Simulation summary

Crystal & Space group & Functional & Remark & Density of states N(E) averaged over approximately E$_{F}$ ± 0.4 eV [states/eV per atom] \\
\hline
Pd12 Sn3 W1 & P4/mmm & BEEF-vdW & - & 0.520 \\
Mo1 Ni1 V2 & P4/mmm & HSE12 & doubtful: the cells may be in different spin or electronic states, so their differences needn't come from the stated change & 0.592 \\